{"formula": "orthorhombic Ta3WHfC5", "sg": "Imm2, orthorhombic", "xc": "SCAN", "remark": "doubtful: it includes the strain energy of another functional's geometry", "formation energy [eV/atom]": -0.5}